DFT results

With r²SCAN, we obtain for Mo(As) Σ3 (112)/[1-10] symmetric tilt grain boundary, bcc Mo host with As at the boundary (lowest-energy site, one solute atom per 0.73 nm²) a shortest As–Mo interatomic distance involving the solute of 2.67 Å, a Bader charge of solute As of -0.85 e and a V_Vor(As solute) of 15.9 Å^3.